{"formula": "Pd2BaGe", "sg": "#166", "case": "(11-20) facet, 8.7-Å-thick slab", "xc": "DFT-PBEsol", "γ_surf [J/m2]": 0.97}
{"formula": "InAg3Mg2", "sg": "#164", "case": "(10-10) facet, 8.1-Å-thick slab", "xc": "DFT-PBEsol", "γ_surf [J/m2]": 0.89}
{"formula": "TaRh2Al", "sg": "I4/mmm", "xc": "mBEEF", "formation enthalpy [eV/atom]": -0.89}
{"formula": "Fe2CaC2", "sg": "#70", "xc": "DFT-r2SCAN", "near-Fermi-level density of states (DOS, window half-width ≈ 0.4 eV) [states/eV per atom]": 0.325}